Crystal	System	Functional	Remark	Average bond length for the stretching mode [Å]	Cartesian harmonic force constant k coupling the two atoms along their bond [eV/Å²]	Contribution of the assigned motion to the band [%]
OH-terminated α-cristobalite SiO2(101) with 4.9 single Si-OH groups per nm²	band of the B-O stretch of O bonded to B and Si (mixed with the B-O stretch of O bonded to B and Hf; one mode per cell) at the reacting site after the step B-O-H* + HfCl4 → B-O-HfCl3* + HCl (earlier: BCl3 binds at O-H and loses Cl as HCl, then H2O replaces the grafted group's Cl with OH, releasing HCl (twice)), 1.6 nm² cell	r2SCAN+rVV10	the product may have lower forms	1.348	30.7	55